We ran r2SCAN meta-GGA on Cu2SbSe4 (P-42m) and found that its interband ε2 (3 eV) is 5.0 and its interband ε2 (5 eV) is 7.0.

When NbRuAs (P-62m) is calculated with r2SCAN meta-GGA, the magnetisation is 0.12 T and the spin polarisation at Fermi level is 57 %.

We ran r2SCAN meta-GGA on Mg2Pd3Al (Cmmm) and found that its mean Bader basin volume (Mg) is 5.5 Å³, its mean Bader basin volume (Pd) is 24.4 Å³ and its mean Bader basin volume (Al) is 7.2 Å³.

When AgMnI4 (I-4) is calculated with r²SCAN+U+rVV10, the net magnetic moment is 0.67 μB per atom.

When lithium orthotantalate (I4/mmm) is calculated with r2SCAN meta-GGA, the elastic constant (C11) is 397 GPa, the elastic constant (C12) is 93.4 GPa, the elastic constant (C13) is 51.1 GPa, the elastic constant (C33) is 109 GPa, the elastic constant (C44) is 108 GPa and the elastic constant (C66) is 126 GPa.

We ran r²SCAN+rVV10 on Ca3Ru (Cmcm) and found that its states at the Fermi level per eV per atom of its element (Ca 3d) is 0.34 and its states at the Fermi level per eV per atom of its element (Ru 4d) is 0.51.

We ran r2SCAN meta-GGA on Ba16Nb5N19 (P-1) and found that its nearest neighbours (Nb–N) is 1.92 Å and its nearest neighbours (Ba–N) is 2.58 Å.

When RbCu2Sc3Te6 (C2/m) is calculated with r²SCAN+rVV10, the calculated least direct gap with spin-orbit coupling is 0.49 eV.

When K2YGaCl6 (R3) is calculated with r²SCAN+rVV10, the electrons per atom (filled shells, K 3p) is 6.0, the band centre from the valence band top (filled shells, K 3p) is -12.49 eV, the electrons per atom (filled shells, Y 4d) is 1.6, the electrons per atom (filled shells, Ga 4s) is 1.9, the band centre from the valence band top (filled shells, Ga 4s) is -2.42 eV and the electrons per atom (filled shells, Ga 4p) is 0.8.

We ran r²SCAN shifted to the HSE06 gap on Tl2Cr2SnS6 (P-31m) and found that its refractive index at 589 nm (across c) is 3.35 and its refractive index at 589 nm (along c) is 3.18.

When Ca2MgGa4Al3 (P-4m2) is calculated with r2SCAN meta-GGA, the mean Bader basin volume (Ca) is 15.1 Å³, the mean Bader basin volume (Mg) is 6.9 Å³, the mean Bader basin volume (Ga) is 31.3 Å³ and the mean Bader basin volume (Al) is 14.6 Å³.

When silver aluminate (I-42d) is calculated with r2SCAN meta-GGA, the field gradient Vzz (Ag) is 7.80 ×10²¹ V/m², the field gradient's asymmetry (Ag) is 0.00, the field gradient Vzz (Al) is -0.19 ×10²¹ V/m², the field gradient's asymmetry (Al) is 0.00, the quadrupole coupling size (Al) is 0.672 MHz and the highest NQR line (Al) is 0.202 MHz.